DFT results

| crystal | space group | case | method | remark | result | experimental value |
|---|---|---|---|---|---|---|
| rhombohedral perovskite LaAlO3 | - | (11-20) surface, 10.7 Å thick film | r²SCAN | - | calculated band gap 4.26 eV | bulk LaAlO3 (perovskite, R-3c): band gap = 5.6 eV |
| Ga3Se2S | - | free-standing 2D crystal | PBE | - | electron affinity 3.95 eV | - |
| trigonal W3MoSSe7 | P3m1 | neutral Se vacancy (VSe) (site 2 of 7), relative to the pure elements, supercell of 36 atoms | PET-OMat-S+D3(BJ) (machine-learned potential) | - | formation energy 3.35 eV | - |
| monoclinic InAlAsSb | Pm | - | LDA | - | volume 27.8 Å³ per atom | - |
| monoclinic ordered PdSi0.25Ge0.75 | Pm | - | MACE-MPA-0 (machine-learned potential) | - | shear modulus (Hill average) 43.67 GPa; Young's modulus (Hill average) 116.4 GPa; highest zone-centre vibration of the computed cell 290.1 cm⁻¹; energy of mixing from PdSi and PdGe in the Pnma structure 5.453 meV/atom; Poisson's ratio (Hill average) 0.333; longitudinal speed of sound in a polycrystal 4.469 km/s | - |
| LiZnP | F-43m | - | PBE | - | formation energy -0.57 eV per atom | - |
| orthorhombic Ti2TaNbAl12 | Pmmm | neutral Al vacancy (VAl) (site 6 of 6), relative to the pure elements, supercell of 32 atoms | PET-OMat-S (machine-learned potential) | - | formation energy 2.23 eV | - |
| orthorhombic PtNiSi2 | Pmc21 | (110) surface, 8.8 Å thick film | r²SCAN | - | surface energy 1.43 J/m² | - |
| AuCdSn2 | - | film, in (10-10) orientation,, ~12 Å thick, indexed on the ordered crystal's axes, outermost Sn replaced by Sb | PBE | - | calculated band gap 0.00 eV | - |
| monoclinic TiSi2O6 | C2 | F dopant on an O site (FO) (site 3 of 3), substituted fraction x = 1/24 | LDA | - | net spin moment of the cell 1 μB; largest spin moment on one atom 1.018 μB | - |
| D019 ZrNi3 | P63/mmc | Pt dopant on a Ni site (PtNi), substituted fraction x = 1/18 | r2SCAN+SOC | - | density of states within about 0.4 eV of the Fermi level 0.344 states/eV per atom | - |
| LiH | Fm-3m | - | PBE | - | lattice constant a 4.021 Å | a = 4.083 Å (rock-salt, 298 K, natural lithium, x-ray diffraction) |
| trigonal Mg2CdZnO4 | P3m1 | (11-20) surface, 6.7 Å thick film | PBEsol+D3 | - | ionization energy 5.50 eV | - |
| tetragonal ordered InSb0.5As0.5 | P-4m2 | - | PBE+D4 | - | highest zone-centre vibration of the computed cell 197.8 cm⁻¹; energy of mixing from InAs and InSb in the F-43m structure 20.40 meV/atom | - |
| cubic Ge5C3 | P-43m | - | MACE-MPA-0 (machine-learned potential) | - | shear modulus (Hill average) 60.06 GPa; Young's modulus (Hill average) 161.9 GPa; highest zone-centre vibration of the computed cell 537.8 cm⁻¹; energy of mixing from C and Ge in the Fd-3m structure 505.0 meV/atom; Poisson's ratio (Hill average) 0.348; Vickers hardness (empirical estimate) 9.069 GPa | - |
| tetragonal ordered Zr0.5Hf0.5O2 | I-4m2 | - | revPBE | - | calculated band gap 3.99 eV | - |
| δ-Ni2Al3 | P-3m1 | - | EAM (force field) | - | volume 15.7 Å³ per atom | - |
| orthorhombic ordered Cd0.5Zn0.5O | Pmc21 | (010) surface, 12.0 Å thick film | PBEsol | - | ionization energy 5.63 eV | - |
| CrPtTe4 | P-3m1 | (10-10) surface, 6.9 Å film | PBEsol | - | work function 5.05 eV | - |
| orthorhombic Ga3PAs2 | Imm2 | (100) surface, 5.9 Å thick film | r²SCAN | - | calculated band gap 0.57 eV | - |
| tetragonal ordered Hf0.5Ti0.5N | P4/mmm | (110) surface, 8.8 Å thick film | PBE | doubtful: it includes the strain energy of another functional's geometry | surface energy 1.30 J/m² | - |
| Ga5Sb3PAs | P1 | - | PBE | - | volume 26.6 Å³ per atom | - |
| monoclinic Be24HfMn | C2/m | Ge dopant on a Be site (GeBe) (site 5 of 10), substituted fraction x = 1/24 | PBEsol | doubtful: it includes the strain energy of another functional's geometry | substitution energy 0.71 eV | - |
| hexagonal MgAu2Al | P63/mmc | neutral Al vacancy (VAl), relative to the pure elements, supercell of 32 atoms | PET-OMAD-S (machine-learned potential) | - | formation energy 1.49 eV | - |
| Si6C3SnGe2 | Cm | (010) surface, 10.8 Å film | r2SCAN+SOC | - | work function 4.89 eV | - |
| CsCl | Cmmm | S substituting for Cl, under -3% of biaxial strain in the (110) plane, 25% S | PBE+D3(BJ) | - | calculated widest gap near the Fermi level 3.655 eV; calculated gap between filled and empty levels 0.000 eV | undoped CsCl (Pm-3m): band gap = 8.1 eV |
| hexagonal FeSb | P63/mmc | (11-20) surface, 6.0 Å thick film | PBE | - | density of states within about 0.2 eV of the Fermi level 1.473 states/eV per atom; spin polarisation near the Fermi level -58.89 %; largest spin moment on one atom 2.538 μB | - |
| rhombohedral GeSb2Te4 | R3m | - | LDA | - | volume 29.8 Å³ per atom | - |
| HfZrN | Pmn21 | - | LDA | - | density of states within about 0.4 eV of the Fermi level 0.487 states/eV per atom | - |
| CaBe2Ge2 | P4/nmm | (100) surface, 4.0 Å film | PBE | - | mean distance to the nearest neighbour 2.406 Å; distance between the film's outermost nuclei 2.419 Å; shortest distance between two atoms 2.234 Å | - |
| monoclinic ordered Ta0.5Nb0.5P | Cm | Ge dopant on a P site (GeP) (site 1 of 6), with 5.56% germanium | PBE | - | density of states within about 0.4 eV of the Fermi level 0.246 states/eV per atom | - |
| NbWGe2Si2 | C2/m | (100) surface, 16.3 Å film | PBEsol | - | density of states within about 0.2 eV of the Fermi level 0.468 states/eV per atom | - |